* Pb5OS4 (space group I4/mmm): MACE-MPA-0 (machine-learned potential) (remark: without LO-TO splitting) highest Γ-point phonon frequency 285 1/cm
* CaBaZr2O6 (space group Amm2): rigid-ion Morse (force field) (remark: without LO-TO splitting) highest Γ-point phonon frequency 892 1/cm
* CuPt-type In0.5Ga0.5As, biaxial ε_∥ = -1%, (0001) plane: PBEsol (remark: without LO-TO splitting) highest Γ-point phonon frequency 253 1/cm
* KRuHf2O6 (space group C2/m): MACE-MPA-0 (machine-learned potential) (remark: without LO-TO splitting) highest Γ-point phonon frequency 698 1/cm
* cubic perovskite KNiF3: MACE-MPA-0 (machine-learned potential) (remark: not the ground state; without LO-TO splitting) highest Γ-point phonon frequency 397 1/cm; vs experiment: highest zone-centre phonon = 446 cm⁻¹ (cubic perovskite, infrared-active stretching mode, infrared spectroscopy)
* Ba2SrTi3O9 (space group Pmm2): rigid-ion Morse (force field) (remark: doubtful; without LO-TO splitting) highest Γ-point phonon frequency 698 1/cm
* TaTe2, isolated sheet: MACE-MPA-0 (machine-learned potential) (remark: without LO-TO splitting) highest Γ-point phonon frequency 186 1/cm
* Pb2HgS2Se (space group P3m1): PET-MAD-S 1.6 (machine-learned potential) (remark: without LO-TO splitting) highest Γ-point phonon frequency 223 1/cm